First-principles data

PET-OMat-S+D3(BJ) (machine-learned potential) run on Cs2LiSbCl6 (I4/mmm) finished: mean atomic volume = 28.7 A^3/atom
GGA-PBE run on ordered SrZr0.5Ti0.5O3 (I4/m) finished: mean atomic volume = 13.3 A^3/atom
GGA-PBEsol run on SnZnO2 (R3m) finished: lowest optical phonon frequency at Γ (imaginary shown as negative) = 51.12 cm^-1
WC run on PbCdH4 (P4/mmm) finished: density of states within about 0.2 eV of the Fermi energy = 0.135 states/eV per atom